Computed values

At the rev-vdW-DF2 level, Ta in place of one Ni atom 1.7 Å below the ferromagnetic Ni(100) surface (remark: this method missed its lab check on pure metals) shows a formation energy of substitutional Ta on the Ni site, referenced to solid Ta and ferromagnetic solid Ni of -1.21 eV and a segregation energy E_seg with respect to the same type of site at a depth of 5.2 Å (negative if this site is favoured) of -0.20 eV.
According to DFT (r2SCAN), Nb at an Ta site in a-TaC (mean over sites) (remark: not checked against measurements; a learned potential made the glass) has a formation energy of the substitutional atom, bulk Nb and Ta references of -0.07 eV.
At the RPBE on r²SCAN geometries level, Zn on Ti's site in amorphous Ti38B25N37 (mean over sites) (remark: not checked against measurements; a learned potential made the glass) shows a formation energy of the substitutional atom, bulk Zn and Ti references of 2.88 eV.
At the RPBE on r²SCAN geometries level, Ta at an Ru site in a-Ru50Ti50 (mean over sites) (remark: not checked against measurements; a learned potential made the glass) shows a formation energy of the substitutional atom, bulk Ta and Ru references of 0.63 eV.
At the rev-vdW-DF2 level, Ni-terminated δ-Ni2Si(100) with Nb substituted for one Ni atom 3.8 Å below the surface (axes b < a < c) (remark: this method missed its lab check on pure metals; the clean slab may be magnetic; a whole plane shifted sideways, so it may depend on the slab's size) shows a formation energy of substitutional Nb on the Ni site, referenced to solid Nb and ferromagnetic solid Ni of 1.24 eV.
At the BEEF-vdW on rescaled rev-vdW-DF2 geometries level, Si-terminated hexagonal MoSi2(10-11) with one Mo atom 4.6 Å below the surface replaced by Pt (remark: the same calculation in rev-vdW-DF2 missed its lab check on pure metals) shows an E_sub (Pt replacing Mo, solid Pt and Mo as references) of 1.35 eV.
According to rev-vdW-DF2, W in place of one N atom in the top plane of the TiN(100) surface (W relaxes off the site) (remark: this method missed its lab check on pure metals) has an E_f(W_N) with μ_W from bulk W and μ_N = E(NH3, g) − 3/2 E(H2) of 5.84 eV and a segregation energy E_seg with respect to the same type of site at a depth of 4.3 Å (negative if this site is favoured) of -5.24 eV.
According to r²SCAN+rVV10 on rescaled rev-vdW-DF2 geometries, Mo in place of one Ti atom 4.2 Å below the Si-terminated C49-TiSi2(021) surface (axes a < c < b) (remark: the same calculation in rev-vdW-DF2 missed its lab check on pure metals; the real surface would probably be partly covered by its own adatoms) has an E_sub (Mo replacing Ti, solid Mo and Ti as references) of 0.98 eV and a segregation energy E_seg with respect to the same type of site at a depth of 4.5 Å (negative if this site is favoured) of -0.09 eV.